When the V_Si–He complex in Ni3Si (space group Pm-3m, #221) (He adjacent to 12 Ni) is calculated with PBEsol on rescaled r2SCAN geometries (remark: not checked against measurements), the vacancy trapping energy of interstitial helium neglecting zero-point energy (positive when trapping is favorable) is 3.43 eV and the vacancy trap binding energy for the helium interstitial (attraction positive, r2SCAN ZPVE included) is 3.46 eV.

We ran DFT-HSE06 on interstitial H near the Si(110)/SiO2 interface (1.3 Å deep into amorphous SiO2 (interface 1), Q = +1 bonded to 2 Si, Q = -1 bonded to 1 Si, Fermi level at the Si valence band maximum, with respect to H2 molecules) (remark: one site in one model; its rebonding leaves an atom further out short of a bond; not checked against measurements) and found that its E^f (q = 0) is 1.46 eV and its E^f (q = -1) is 2.10 eV.